Simulation summary

Q: What does r²SCAN+rVV10 give for the isolated W adatom on Ir(111) at an A step (square microfacet)?
A: The distance to the nearest Ir atom at the step's foot is 2.44 Å, the q_Bader at the step foot is 1.03 e and the absolute Hirshfeld spin magnetic moment at the base of the step is 0.00 μ_B.